compound  symmetry  theory  E_f [eV atom⁻¹]
KSeAsS  Cc  GGA-PBEsol  -0.6
TiCu3S4  P-43m  HSE  -0.7